First-principles data

- gaseous SiFI3: PBE0-D3(BJ) dipole moment 0.90 D, HOMO energy -7.80 eV, theoretical HOMO-LUMO gap 5.58 eV, zero-point energy 16.0 kJ/mol, standard entropy at 298 K 388 J/(mol K)
- isolated neutral Be–In diatomic system, positive sign corresponds to δ+ on In, lowest electronic state obtained: scalar-relativistic r2SCAN dipole moment (0.125 Å apart) -0.33 D, dipole moment (0.15 Å apart) -0.35 D, dipole moment (0.2 Å apart) -0.12 D, dipole moment (0.25 Å apart) 0.10 D, dipole moment (0.3 Å apart) -0.06 D, dipole moment (0.35 Å apart) -0.26 D
- an isolated pair of neutral S and Cr atoms, lowest electronic state found, positive if the Cr end is positive: scalar-relativistic r2SCAN dipole moment (0.2 Å apart) -3.59 D, dipole moment (0.25 Å apart) -1.29 D, dipole moment (0.3 Å apart) -1.67 D, dipole moment (0.35 Å apart) -1.49 D, dipole moment (0.4 Å apart) 0.29 D, dipole moment (0.45 Å apart) 4.37 D
- isolated neutral H–Ag diatomic system, positive sign corresponds to δ+ on Ag, lowest electronic state obtained: scalar-relativistic r2SCAN dipole moment (0.6 Å apart) 0.89 D, dipole moment (0.7 Å apart) 1.03 D, dipole moment (0.8 Å apart) 1.22 D, dipole moment (0.9 Å apart) 1.45 D, dipole moment (1 Å apart) 1.70 D, dipole moment (1.1 Å apart) 1.93 D
- an isolated pair of neutral Sn and Au atoms, lowest electronic state found, positive if the Au end is positive: scalar-relativistic r2SCAN dipole moment (0.9 Å apart) -1.35 D, dipole moment (1 Å apart) -0.80 D, dipole moment (1.1 Å apart) -0.20 D, dipole moment (1.2 Å apart) -1.29 D, dipole moment (1.3 Å apart) -0.96 D, dipole moment (1.4 Å apart) -0.72 D
- gaseous Co(triaz)2, triaz: 1,3-diisopropyltriazenido: PBE0-D3(BJ) (remark: a ground state's spin is unsure) dipole moment 0.01 D, HOMO energy -6.00 eV, theoretical HOMO-LUMO gap 4.56 eV, zero-point energy 1070.1 kJ/mol, standard entropy at 298 K 731 J/(mol K), harmonic wavenumber of the strongest infrared band 1396 cm-1
- gaseous NbF4(NHtBu): PBE0-D3(BJ) dipole moment 3.69 D, HOMO energy -8.18 eV, theoretical HOMO-LUMO gap 5.29 eV, zero-point energy 386.2 kJ/mol, standard entropy at 298 K 473 J/(mol K), harmonic wavenumber of the strongest infrared band 674 cm-1
- gaseous ZrCl3(NHMe), name: trichloro(methylamido)zirconium: ωB97M-V without VV10//ωB97X-D3(BJ) dipole moment 3.31 D
- gaseous CH3N(CH3)CH2CHNCH3: PBE0-D3(BJ) dipole moment 0.95 D, HOMO energy -6.40 eV, theoretical HOMO-LUMO gap 6.22 eV, zero-point energy 447.1 kJ/mol, standard entropy at 298 K 381 J/(mol K)
- gaseous GaEt3(NHMe2): PBE0-D3(BJ) dipole moment 4.14 D, HOMO energy -6.19 eV, theoretical HOMO-LUMO gap 5.74 eV, zero-point energy 760.4 kJ/mol, standard entropy at 298 K 541 J/(mol K), harmonic wavenumber of the strongest infrared band 3094 cm-1
- an isolated pair of neutral He and Ca atoms, lowest electronic state found, positive if the Ca end is positive: scalar-relativistic r2SCAN dipole moment (0.05 Å apart) 0.76 D, dipole moment (0.07 Å apart) 1.14 D, dipole moment (0.1 Å apart) 1.33 D, dipole moment (0.125 Å apart) 0.93 D, dipole moment (0.15 Å apart) 0.83 D, dipole moment (0.2 Å apart) 0.60 D
- gaseous WO(OEt)4: PBE0-D3(BJ) dipole moment 2.32 D, HOMO energy -7.92 eV, theoretical HOMO-LUMO gap 6.04 eV, zero-point energy 749.9 kJ/mol, standard entropy at 298 K 608 J/(mol K), harmonic wavenumber of the strongest infrared band 1132 cm-1
- isolated neutral Ru–Cs diatomic system, positive sign corresponds to δ+ on Cs, lowest electronic state obtained: scalar-relativistic r2SCAN dipole moment (2.4 Å apart) 6.23 D
- gaseous Hf(NMe2), name: (dimethylamido)hafnium: ωB97M-V without VV10//ωB97X-D3(BJ) dipole moment 1.05 D
- gaseous CH2FBr, name: bromofluoromethane: ωB97M-V without VV10//ωB97X-D3(BJ) dipole moment 1.73 D, mean static electronic polarizability 5.62 Å³
- isolated neutral Ag–In diatomic system, positive sign corresponds to δ+ on In, lowest electronic state obtained: scalar-relativistic r2SCAN dipole moment (2.4 Å apart) 0.77 D